crystal  symmetry  case  functional  remark  result
Pt₄Cu₃Al₃(112̄0)  P3m1  film thickness 4.2 Å  GGA-PBEsol  doubtful  D(E) averaged from about 0.2 eV below to about 0.2 eV above EF 0.408 states/eV per atom
MnCu₂Ga(110)  Fm3̄m  film thickness 6.2 Å  PBEsol+DMFT  -  long-time d-shell moment in the paramagnet (maximum over sites) 3.716 μB; largest instantaneous d-shell magnetic moment 3.814 μB
ScHf₃Zn₈  P3m1  neutral antisite Sc on the Hf sublattice (next to 3 Hf, 1 Sc and 12 Zn), supercell of 36 atoms  r²SCAN  -  D(E) averaged from about 0.4 eV below to about 0.4 eV above EF 0.793 states/eV per atom
MgYRh  P6̄2m  -  GGA-PBEsol  without LO-TO splitting  highest optical phonon frequency at Γ 311 cm⁻¹
Sn₅Ge₇  P3m1  Bi replacing Ge (site 1 of 7), 1 out of 21  PET-OMAD-S (machine-learned potential)  -  substitution energy E_sub 0.36 eV
CaAl₄(100)  I4/mmm  film thickness 10.7 Å  HISS  doubtful: it includes the strain energy of another functional's geometry  surface energy γ 0.86 J/m2
WMoRh2Co4  Amm2  neutral Rh-on-W antisite, 32-atom cell, from the pure elements  GGA-PBEsol  -  energy of formation 1.40 eV
scheelite-type hafnium germanate  -  vanadium replacing Ge, 1 out of 4  r²SCAN  -  cell parameter a 4.869 Å; unit-cell parameter c 10.50 Å; mean dopant-site bond length (CN = 4) 1.811 Å; ΔV/V (per-atom volumes) 0.403 %
AlSiP3  Pnma  (001) surface, 9.1 Å film  revTPSS  -  ionisation energy 5.22 eV
AgCu(112̄0)  R3̄m  film thickness 6.9 Å  GGA-PBEsol  doubtful  D(E) averaged from about 0.2 eV below to about 0.2 eV above EF 0.281 states/eV per atom
Sb2Se3  -  Bi substituting for Se (site 1 of 2) in a sheet, 1 in 18  HLE17  doubtful: the result may have an error that comes from the set-up or the analysis  WF 5.61 eV
Ta₂MoPd(110)  P4/mmm  film thickness 9.1 Å  HSEsol  doubtful  D(E) averaged from about 0.2 eV below to about 0.2 eV above EF 0.485 states/eV per atom
CdO  Pmmn  neutral Cd vacancy (site 1 of 2), 24-atom cell, Cd-rich  AM05  doubtful: it includes the strain energy of another functional's geometry  energy of formation 4.96 eV
Rb8Pt2As3P  Cm  -  WC  doubtful: it includes the strain energy of another functional's geometry  ΔHf -0.37 eV per atom
cubic perovskite strontium metasilicate  -  Nb replacing Si, with 12.5% niobium  r²SCAN  -  cell parameter a 3.714 Å; mean dopant-site bond length (CN = 6) 2.010 Å; ΔV/V (per-atom volumes) 4.679 %
Ba₂GaSi₃  Fmmm  neutral Ga interstitial, 24-atom supercell, referenced to the pure elements  PET-OMat-S (machine-learned potential)  -  energy of formation 2.80 eV
Cs2OsO2Cl4  I4/mmm  S substituting for Cl, 25% S  optB88-vdW  -  total spin moment per cell 1 μB; highest spin moment of any atom 0.552 μB
ordered In₀.₂₅Ga₀.₂₅Al₀.₅P  P4̄m2  neutral Al vacancy (site 2 of 3), 32-atom supercell, referenced to the pure elements  GGA-PBEsol  -  energy of formation 3.54 eV
InSbSe  Pm  two-dimensional structure, layer number N = 1  PET-OMAD-S+D3(BJ) (machine-learned potential)  -  cleavage energy 0.50 J/m2
Ba₂Sr₂Ca₃(001)  P1̄  film thickness 17.4 Å  HSE  -  D(E) averaged from about 0.2 eV below to about 0.2 eV above EF 1.181 states/eV per atom
MoCo₂(101̄0)  P6₃/mmc  film thickness 8.0 Å  GGA-PBEsol  doubtful  mean nearest-neighbour distance 2.358 Å; film thickness (nucleus to nucleus) 6.862 Å; shortest interatomic contact 2.191 Å
Hf₂CN  R3m  neutral C interstitial, supercell of 28 atoms  r²SCAN  -  maximum host-atom displacement Δr_max 0.258 Å
Cu₂SnBi(101̄0)  P3̄m1  film thickness 7.3 Å  SOGGA  -  WF 4.19 eV
caesium nickel fluoride (CsNiF₃)  R3m  Sb replacing Ni (site 1 of 2), 1 out of 6  r2SCAN+rVV10  doubtful: it includes the strain energy of another functional's geometry  substitution energy E_sub 2.45 eV